First-principles data

| compound | symmetry | system | functional | remark | result |
|---|---|---|---|---|---|
| an N dangling bond (backed by two Si) with Se in place of the N near the interface of nitrided SiO2 on Si(110) | - | 0.2 Å into the Si from interface 2 | DFT-HSE06 | one site in one model; the defect moves or rebonds away from this site; not checked against measurements | passivation reaction energy (negative if exothermic) exchanging atoms with trigonal Se and N2 molecules (Fermi level at mid-gap of Si) 0.77 eV |
| Pd (palladium) | No. 225 | bound vacancy–fluorine pair, F next to 12 Pd, including the vacancy's formation, F taken from HF with release of H2 | DFT-r2SCAN | not checked against measurements; run without spin, though r2SCAN would give the crystal moments | solution energy without ZPE correction 2.68 eV; E_sol (with ZPE) 2.59 eV |
| low-cristobalite SiO₂ (101) facet terminated by single silanols at 4.9/nm² | - | O atom (in C5H14OSbSeSi; bonded to C and Sb; accepting an H bond from O) of the adsorbed product of the step O-Sb(OEt)2* + Se(SiMe3)2 → O-Sb(OEt)(Se(SiMe3))* + SiMe3(OEt) (earlier: Sb(OEt)3 binds at O-H and loses OEt as EtOH), coverage 0.61 per nm² | r²SCAN ΔSCF on r²SCAN+rVV10 geometries | its lab check passed, but had no case like this; the product may have lower forms; less sure, as electrons probably drifted into a level that the hole pulls down | E_B(O 1s) (adsorbate-free surface E_vac = 0, calibrated to one experimental line) 537.15 eV; O 1s binding energy shift relative to the substrate peak -0.82 eV; O 1s XPS shift due to final-state effects, measured from the substrate's own peak -0.84 eV |
| the reaction Si3H8* → SiH3SiHSiH3* + H* on Ni/Si-terminated NiSi(111) precovered with 8.6 CO per nm² | - | 1.16 nm² cell | r²SCAN+rVV10//rev-vdW-DF2 | not checked against measurements; the surface itself rearranges; the layer rearranges into a higher form than its reference, and a lower one may exist | reaction energy for separately adsorbed reactants and products 0.49 eV |
| C-doped tetragonal (P42/nmc) ZrO₂ with C on 1.56% of anion sites and charge-compensating O vacancies on 1.56% of O sites | - | stress-free, Zr32CO62 cell | DFT-r2SCAN | not checked against measurements | smallest of the three pseudocubic lattice parameters 5.103 angstrom; middle pseudocubic lattice parameter 5.103 angstrom; length of the longest pseudocubic cell edge 5.203 angstrom |
| θ-alumina | - | N–vacancy complex (N_O–V_Al), charge -2, spin 1, on the Al site with 4 O at a mean 1.77 Å and the O site with 3 Al at a mean 1.83 Å, about Cs symmetry, nucleus: Al with 5 O at 1.84 to 2.09 Å and 1 N at 1.93 Å, 1.93 Å from the atom with the most spin, mean of 2 alike | DFT-HSE06 | the isotropic part lacks core polarization | principal ²⁷Al hyperfine coupling of smallest magnitude -5.60 MHz; intermediate-magnitude principal component of A(²⁷Al) -13.3 MHz; largest-magnitude principal component of A(²⁷Al) -13.8 MHz |
| BAs (boron arsenide) | No. 216 | in uniaxial strain normal to (111), lateral lattice held | DFT-r2SCAN | - | minimum acoustic wave modulus ρv_min² (12% strain in tension) 70.3 GPa |
| the aqueous cleavage of the Sn-N bond of Sn(OH)3-NHSn(OH)3 (a cluster model of the oxidised surface of a nitride of Sn) by OH⁻ | - | 3 further explicit waters, etchant at 1 mol/L, hydrolysis | PBE0-D3(BJ)/SMD//B3LYP-D4 | this method missed its lab check; includes the metal's uptake of water; the metal may hold too few waters; forms with a further bridge, which can be much lower, were left out | Gibbs free energy of association of the separated reactants into the reactant complex at 25 °C -134.2 kJ/mol; ΔG(separated reactants → TS) at 25 °C for Sn–N rupture -73.0 kJ/mol; ΔG(separated reactants → product complex) at 25 °C -137.6 kJ/mol |